- Li-V codoped zincblende AlN with 16.7% and 16.7% of the cations replaced, respectively, cell and ions relaxed to zero stress, single Al32Li8V8N48 SQS cell: r2SCAN+rVV10 (remark: the same calculation in HSE06 missed its lab check; an electronic state is unsure) calculated band gap (counting any defect levels) 0.24 eV
- Ir(cyclo-C(CHCH3)CHCHCHCH)(CO)2* → Ir(CO)2* + cyclo-C(CHCH3)CHCHCHCH* on Ir(111): RPBE//rev-vdW-DF2 activation barrier from the adsorbed reactant 0.69 eV
- gas-phase oxidative addition Pt(CH3)2(cod) + CH4 → PtH(CH3)3(cod), cod: 1,5-cyclooctadiene: ωB97M-V//ωB97X-D3(BJ) (remark: this method missed its lab check on activation energies) activation enthalpy at 298 K (from separated reactants, singlet path) 204.9 kJ/mol
- amorphous 1:1:4 indium-gallium-zinc oxide, Ga atom (bonded to 4 O; 2.44 Å from the defect) at interstitial H (charge -1; as a hydroxyl; nearest metals Ga at 2.4 Å, Zn at 2.5 Å, Zn at 2.6 Å, Ga at 2.8 Å and Ga at 3.0 Å): r²SCAN (remark: not checked against measurements; a learned potential made the glass; it may ionize in a larger cell; metals trap two of the electrons, and in HSE06 such forms are almost never as stable as charge +1; without the cell's charged background, about 0.2 eV higher per unit of positive charge; with the core hole its sign may differ) initial-state Ga 1s binding-energy shift (relative to its element's mean in the defect-free film) 0.14 eV, initial-state Ga 1s binding-energy shift (relative to the same atom without the defect) -0.13 eV